amorphous InGaZnO4 (cooled at 270 K/ps), Ga atom (bonded to 5 O; 2.41 Å from the defect) at interstitial H (charge -1; as a hydroxyl; nearest metals Zn at 2.4 Å, Ga at 2.4 Å, Ga at 2.8 Å, Ga at 3.4 Å and Ga at 3.6 Å); HSE06 on r²SCAN geometries (remark: such values missed their lab check; a learned potential made the glass; metals trap two of the electrons, and in HSE06 such forms are almost never as stable as charge +1; includes a lasting rearrangement of the glass); quadrupole coupling C_Q of ⁷¹Ga: 20.3 MHz
amorphous In-Ga-Zn oxide (In:Ga:Zn = 1:3:2), Ga atom (bonded to 4 O at 1.79 to 1.93 Å), defect-free, quenched sample 2; LAK on r²SCAN geometries (remark: such values missed their lab check; a learned potential made the glass); quadrupole coupling C_Q of ⁷¹Ga: -22.2 MHz